{"formula": "RbKGe2H6", "sg": "Pm", "xc": "LAK", "energy of mixing from KGeH3 and RbGeH3 in the P21/m structure [meV/atom]": 2.246}